Computed values

Formula	Method	Remark	Result
a-C0.48N0.22Si0.16H0.14 (ρ = 2.307 g/cm³)	r²SCAN+rVV10	a learned potential made the glass	modulus of elasticity 163.397 GPa; mean coordination number ⟨r⟩ 3.157; average nearest-neighbor bond length 1.585 Å; E_form -0.103 eV per atom; P 1.989 GPa
a-C0.74H0.19B0.07 (ρ = 2.886 g/cm³)	r²SCAN+rVV10	a learned potential made the glass	modulus of elasticity 588.739 GPa; mean coordination number ⟨r⟩ 3.779; average nearest-neighbor bond length 1.526 Å; E_form 0.438 eV per atom; P 22.608 GPa
a-C0.69H0.31 (ρ = 2.540 g/cm³)	r²SCAN+rVV10	a learned potential made the glass	modulus of elasticity 414.913 GPa; mean coordination number ⟨r⟩ 3.622; average nearest-neighbor bond length 1.504 Å; E_form 0.318 eV per atom; P 16.728 GPa
a-Si0.5N0.29C0.11H0.1 (ρ = 2.714 g/cm³)	r²SCAN+rVV10	a learned potential made the glass	modulus of elasticity 201.425 GPa; average nearest-neighbor bond length 1.912 Å; E_form -0.431 eV per atom; P -0.212 GPa